| Formula | Case | Method | Remark | Vertical level above valence band of amorphous HfO2 (charge +1 to 0) [eV] | Relaxation energy after the vertical transition (charge +1 to 0) [eV] | Mass-weighted displacement ΔQ between the charge states (+1/0) [amu^½ Å] |
|---|---|---|---|---|---|---|
| regular O atom (as a self-trapping site) near the interface of amorphous HfO2 on amorphous SiO2 | 4.6 Å deep in the a-HfO₂ layer measured from interface 2, bonded to 2 Hf | HSE06 | one site in one model; a metastable level; the glass itself may hold the carrier; this method missed its lab check | 2.06 | 1.64 | 5.3 |